Computed values

At the rVV10 level, Pt2ZrTiS4Se4 (C2/m) shows a ΔH$_f$ of -0.80 eV atom⁻¹.